* HfSe4Sn(0 0 1) slab (I4_1/a, tetragonal), 3.4 Å thick film: PBE workfunction 6.04 eV
* MnPt3, (111) film, about 9 Å thick, with Nb for the outermost Mn: PBE workfunction 5.37 eV